DFT results

compound & space group & system & functional & γ_surf [J/m²] \\
\hline
rhombohedral InGeSe & R-3m & (0001) facet & r²SCAN & 0.03 \\
tetragonal Ca8Ti7SiO24 & I4/m & (114) facet & r²SCAN & 1.21 \\
Ti4AlCO2 & P63/mmc & (0001) surface & r²SCAN & 1.91 \\
CuAu-ordered GaAlAs2 & P-4m2 & (100) surface & r2SCAN+rVV10 & 0.92 \\
tetragonal NaMg4(AsO4)3 & I-42d & (116) facet & r2SCAN+rVV10 & 1.34 \\
tetragonal Ba3Sn2 & P4/mbm & (201) facet & r2SCAN+rVV10 & 0.57 \\
hexagonal ordered Zr0.25Ti0.75 & P63/mmc & (30-31) facet & r²SCAN & 1.99 \\
MgZn3Se4 & P-43m & (110) surface & r2SCAN+rVV10 & 0.57 \\